Computed values

NiZr4Ge [#97] by r2SCAN → electronic DOS in a window of about ±0.4 eV centered on the Fermi energy 1.055 states/eV per atom
CaAuAl [Pnma], neutral Au interstitial, 24-atom cell by r2SCAN → electronic DOS in a window of about ±0.4 eV centered on the Fermi energy 0.413 states/eV per atom
TiTe4 [#124] by LDA → electronic DOS in a window of about ±0.4 eV centered on the Fermi energy 0.318 states/eV per atom
CuNi5Ge2 [#55], neutral Cu vacancy (VCu), 32-atom cell by r2SCAN → electronic DOS in a window of about ±0.4 eV centered on the Fermi energy 0.493 states/eV per atom
Au [#225], Cd at a substitutional site (CdAu), 1 in 27 by HSE06 (remark: doubtful) → electronic DOS in a window of about ±0.4 eV centered on the Fermi energy 0.277 states/eV per atom
AlGaMn [#131], neutral Mn-on-Ga antisite defect (MnGa), 24-atom cell by PBEsol → electronic DOS in a window of about ±0.4 eV centered on the Fermi energy 0.716 states/eV per atom, spin polarization around the Fermi energy 7.99 %, net μ_spin per cell 11.56 Bohr magnetons, maximum local spin moment 2.679 Bohr magnetons
SnLa4Sb2 [#122], neutral Sn-on-Sb antisite defect (SnSb), 28-atom cell by optB88-vdW → electronic DOS in a window of about ±0.4 eV centered on the Fermi energy 0.820 states/eV per atom
Mo2W3Ge2Si8 [#12], In-for-Ge substitution (InGe), 1 in 6 by r2SCAN → electronic DOS in a window of about ±0.4 eV centered on the Fermi energy 0.168 states/eV per atom